- Ba6SrZr(BO3)6 (R-3, no. 148): r2SCAN heat of formation -3.10 eV per atom
- NaTa3N5 (Cmcm, no. 63): r2SCAN heat of formation -1.17 eV per atom
- Ba5V3O12F (P63/m): r2SCAN heat of formation -3.22 eV per atom
- Mg2BN2Br (C2/c, no. 15): r2SCAN heat of formation -1.27 eV per atom
- RbZnP3O9 (R32): r2SCAN heat of formation -2.31 eV per atom
- FeZrCl6 (C2/c, no. 15): r²SCAN+U+rVV10 heat of formation -1.76 eV per atom
- W2Te3Se (Pm, no. 6): r²SCAN+rVV10 heat of formation -0.22 eV per atom
- BZT (Ba3ZnTa2O9): r2SCAN heat of formation -3.11 eV per atom
- HgZnSe2 (I-42d): r²SCAN+rVV10 heat of formation -0.52 eV per atom
- Cs5TlCl6 (C2/m): r²SCAN+rVV10 heat of formation -2.11 eV per atom
- CdSO4·H2O (P2_1/c, no. 14): r2SCAN heat of formation -1.39 eV per atom [experiment: formation enthalpy -1240 kJ/mol for CdSO4(H2O) (monoclinic, 298 K)]
- Ba2SrSc2O6 (I4/mmm, no. 139): r2SCAN heat of formation -3.36 eV per atom